Simulation summary

Calculations on the reaction [C2H3O2]* + Ru(C6H6)(chd) → [C2H3O2]Ru(C6H6)* + chd (Ru(C6H6)(chd) = (benzene)(1,3-cyclohexadiene)ruthenium) at a full inhibitor layer of acetic acid (bound by AcOH + NH2* → C2H3O2* + NH3; 4.3 per nm²) on amorphous Si₃N₄ with surface densities of 4.3 NH₂ and 4.3 NH per nm² (1.16 nm² supercell) with optB88-vdW//r2SCAN+rVV10 (remark: not checked against measurements; from a constrained structure, not a true saddle; its edge-sharing tetrahedra may be unusually reactive; one patch of a glass that a learned potential made; the slab has a lower form; the true top may be higher) yield an ETS relative to the separated reactants of 2.33 eV and an activation energy Ea referenced to the adsorbed state of 3.35 eV.